| Formula | Case | Functional | Remark | TS energy shift, covered minus clean surface, gas-referenced [eV] |
|---|---|---|---|---|
| HCOOH* dissociation to COOH* and H* on the Ru(0001) surface at a Cp precoverage of 1.9 nm⁻² | lateral cell area: 1.59 nm² | RPBE//rev-vdW-DF2 | the clean surface's cell may differ in width | 0.25 |